Q: What does Stillinger-Weber (force field) give for Cd5S3Se2 (space group R3m) (-0.5% biaxial strain in the (11-20) plane)?
A: The energy relative to the unstrained structure is 0.500 meV per atom and the mean in-plane stress σ∥ (positive = tensile) is -0.624 GPa.

Task: estimate the PBEsol0 result for InGaO3 (space group R32).
Answer: theoretical bandgap energy 3.93 eV
Experiment gives InGaO3 (β-Ga2O3 type, C2/m) a band gap of 3.3 eV (approximate).

Task: estimate the DFT-r2SCAN result for Ni3PdSi4 (space group Pm).
Answer: D(E) averaged from about 0.2 eV below to about 0.2 eV above EF 0.260 states/eV per atom

Task: estimate the GW (G₀W₀@PBE) result for 2H delafossite InCuO2 (-3.6% biaxial strain in (0001), no Poisson relaxation).
Answer: theoretical smallest valence-to-conduction band gap at the same k-point 2.228 eV